Computed values

According to PBEsol ΔSCF on r2SCAN+rVV10 geometries, a surface O atom (bonded to Ga and In, and to Hf of the adsorbate; 0.3 Å below the adsorbate-free surface's top heavy atom) beside the adsorbed product of the step O-Hf(NEtMe)3* + H2O → O-Hf(NEtMe)2(OH)* + HNEtMe (earlier: Hf(NEtMe)4 binds at O-H and loses NEtMe as HNEtMe) on a-InGaZnO4 with OH coverage of 6.9 nm⁻² (surface coverage 0.86 nm⁻²) (remark: its lab check passed, but had no case like this; one small patch, and a learned potential made the glass; the surface is metastable, as it has a lower form; the product may have lower forms) has an O 1s core-level binding energy (CLBE, from the surface's pre-adsorption vacuum level, aligned to one measured peak) of 535.06 eV and a ΔBE(O 1s) vs. the substrate peak of 0.41 eV.
At the PBEsol ΔSCF on r2SCAN+rVV10 geometries level, a surface O atom (bonded to 3 Zr, and to Si of the adsorbate; 0.8 Å below the adsorbate-free surface's top heavy atom) beside intact adsorbed SiHCl3 on hydroxylated m-ZrO2(-111) at a bridging OH coverage of 4.5 nm⁻² (surface coverage 0.75 nm⁻²) (remark: its lab check passed, but had no case like this; at best metastable, as a reacted form is lower; a bond of the surface opens) shows an O 1s core-level binding energy (CLBE, from the surface's pre-adsorption vacuum level, aligned to one measured peak) of 535.40 eV and a ΔBE(O 1s) vs. the substrate peak of 0.57 eV.